DFT results

According to r²SCAN, Al on B's site next to C on N's site in h-BN (P63/mmc) (at the measured lattice, charge +1) (remark: such values missed their lab check) has a ΔE<sub>B</sub>(N 1s) relative to the perfect crystal (initial state, mean of 2 atoms 1.9 Å from the defect centre) of 0.12 eV, an initial-state N 1s core-level binding energy shift relative to the pristine crystal, averaged over 2 atoms at 2.8 Å from the defect center (lower value of 2 inequivalent site types at that distance) of 0.74 eV, a N 1s BE shift vs. defect-free bulk in the initial-state approximation (single atom 2.8 Å from the defect centre, higher-valued of 2 environments at this distance) of 2.37 eV, a ΔE<sub>B</sub>(N 1s) relative to the perfect crystal (initial state, mean of 2 atoms 3.4 Å from the defect centre) of 1.12 eV and a ΔE<sub>B</sub>(N 1s) relative to the perfect crystal (initial state, mean of 2 atoms 3.6 Å from the defect centre) of 1.08 eV.
According to r²SCAN, In on Ga's site next to interstitial Be in wurtzite GaN (P63mc) (charge +2) (remark: such values missed their lab check) has a N 1s E<sub>B</sub>(defective) − E<sub>B</sub>(pristine) in the initial-state picture for an atom 0.3 Å from the defect centre of 1.30 eV, a ΔE<sub>B</sub>(N 1s) relative to the perfect crystal (initial state, mean of 2 atoms 3.0 Å from the defect centre) of 1.40 eV, a N 1s E<sub>B</sub>(defective) − E<sub>B</sub>(pristine) in the initial-state picture for an atom 3.2 Å from the defect centre of 0.59 eV, an initial-state N 1s core-level binding energy shift relative to the pristine crystal, averaged over 2 atoms at 3.3 Å from the defect center (lower value of 2 inequivalent site types at that distance) of 0.55 eV, a N 1s BE shift vs. defect-free bulk in the initial-state approximation (single atom 3.3 Å from the defect centre, higher-valued of 2 environments at this distance) of 0.78 eV and a N 1s E<sub>B</sub>(defective) − E<sub>B</sub>(pristine) in the initial-state picture for an atom 4.6 Å from the defect centre of 0.77 eV.
According to r²SCAN, a Ca atom occupying an Al lattice site adjacent to a C atom occupying a N lattice site in 2H-AlN (net charge 0 e) (remark: such values missed their lab check) has a N 1s E<sub>B</sub>(defective) − E<sub>B</sub>(pristine) in the initial-state picture for an atom 2.8 Å from the defect centre of -0.66 eV, an initial-state N 1s core-level binding energy shift relative to the pristine crystal, averaged over 2 atoms at 2.9 Å from the defect center (lower value of 2 inequivalent site types at that distance) of -0.79 eV, a N 1s BE shift vs. defect-free bulk in the initial-state approximation (single atom 2.9 Å from the defect centre, higher-valued of 2 environments at this distance) of 0.46 eV, a N 1s E<sub>B</sub>(defective) − E<sub>B</sub>(pristine) in the initial-state picture for an atom 3.2 Å from the defect centre of 0.13 eV, a ΔE<sub>B</sub>(N 1s) relative to the perfect crystal (initial state, mean of 2 atoms 3.5 Å from the defect centre) of 0.01 eV and an initial-state N 1s core-level binding-energy shift relative to the perfect crystal (single atom 3.6 Å from the defect center, lower value of the 2 inequivalent sites at that distance) of 0.41 eV.